When MnTi2S6 (P-3m1) is calculated with HSE, the mass density is 2.89 g/cm³ and the formation energy with respect to competing phases is 79 meV/atom.
We ran r²SCAN on Pr2Fe2Si2C (C2/m) and found that its mass density is 6.23 g/cm³, its formation energy with respect to competing phases is -27 meV/atom and its density of states at the Fermi level is 0.28 per eV per atom.
When MgGeAs2 (magnesium germanium diarsenide) (I-42d) is calculated with r²SCAN, the mass density is 4.16 g/cm³, the formation energy with respect to competing phases is 8 meV/atom and the cohesive energy is 3.19 eV/atom.
We ran r²SCAN on Ca4Co2NiC5 (C2/m) and found that its mass density is 3.55 g/cm³, its formation energy with respect to competing phases is 67 meV/atom, its cohesive energy is 5.19 eV/atom and its density of states at the Fermi level is 0.29 per eV per atom.
We ran r²SCAN+rVV10 on AgO8RhS2 (C2/m) and found that its mass density is 4.62 g/cm³, its formation energy with respect to competing phases is -19 meV/atom and its cohesive energy is 4.35 eV/atom.
When Co2Ga3La3 (C2/m) is calculated with r²SCAN, the mass density is 7.06 g/cm³, the formation energy with respect to competing phases is 60 meV/atom, the cohesive energy is 4.18 eV/atom and the density of states at the Fermi level is 0.50 per eV per atom.
We ran r²SCAN+rVV10 on Ac2MnO5 (Pnma) and found that its mass density is 9.16 g/cm³, its formation energy with respect to competing phases is 7 meV/atom and its cohesive energy is 6.38 eV/atom.
When B4CaF2O6 (P-1) is calculated with r²SCAN+rVV10, the mass density is 2.45 g/cm³, the formation energy with respect to competing phases is 15 meV/atom and the cohesive energy is 6.53 eV/atom.
We ran r²SCAN on Al3FeY2 (R-3m) and found that its mass density is 4.48 g/cm³, its formation energy with respect to competing phases is 25 meV/atom, its cohesive energy is 4.37 eV/atom and its density of states at the Fermi level is 0.77 per eV per atom.
When CaLaNiMoO6 (Pc) is calculated with r²SCAN+U, the mass density is 5.91 g/cm³ and the formation energy with respect to competing phases is 20 meV/atom.
When tetragonal yttrium disilicide is calculated with r²SCAN, the mass density is 4.19 g/cm³, the formation energy with respect to competing phases is 80 meV/atom, the cohesive energy is 5.05 eV/atom and the density of states at the Fermi level is 0.41 per eV per atom. In the lab, it shows a density of 4.39 g/cm³ (tetragonal, theoretical density).
We ran r²SCAN on zinc-blende GaAs (F-43m) and found that its mass density is 5.28 g/cm³, its formation energy with respect to competing phases is -454 meV/atom and its cohesive energy is 3.31 eV/atom. In experiments on it, the density is 5318 kg/m³ (sphalerite) and the cohesive energy is 3.17 eV per atom (ZnS type, atomization enthalpy at 298 K, thermochemical cycle).
When Li4B2O5 (C2/c) is calculated with r²SCAN+rVV10, the mass density is 2.25 g/cm³, the formation energy with respect to competing phases is 46 meV/atom and the cohesive energy is 5.49 eV/atom.
When Ti5Si3C (P63/mcm) is calculated with r²SCAN, the mass density is 4.50 g/cm³, the formation energy with respect to competing phases is -9 meV/atom, the cohesive energy is 5.88 eV/atom and the density of states at the Fermi level is 0.57 per eV per atom.
When Cd2ZnTe2Se (Cmc21) is calculated with r²SCAN+rVV10, the mass density is 5.74 g/cm³, the formation energy with respect to competing phases is 30 meV/atom and the cohesive energy is 2.60 eV/atom.
We ran r²SCAN on CaF8Sc2 (I-42m) and found that its mass density is 3.25 g/cm³, its formation energy with respect to competing phases is 32 meV/atom and its cohesive energy is 5.78 eV/atom.